First-principles data

RPBE ΔSCF on r²SCAN+rVV10 geometries gives a surface Ir atom (bonded to H and 9 Ir, and to Si of the adsorbate; 0.2 Å above the adsorbate-free surface's top heavy atom) beside reacted SiH2(NHtBu)2 (split into C8H20N2Si (on Ir) and 2 × H (on Ir)) on pristine Ir(111) (surface concentration Γ = 0.63 nm⁻²) (remark: its lab check passed, but had no case like this; other products may be lower) an Ir 4f7/2 binding energy (referenced to the Fermi level, calibrated to one measured line) of 60.59 eV and an E_B(Ir 4f7/2) − E_B(substrate Ir 4f7/2) of -0.22 eV.